First-principles data

LaAg2Sn(10-10) surface in No. 194, film 12.4 angstroms in thickness by HSE06 (remark: doubtful: it includes the strain energy of another functional's geometry) → surface energy 1.0 J/m²
Na2ThAg2Se4(001) surface in No. 12, film 20.8 angstroms in thickness by PBEsol → ionization potential 3.8 eV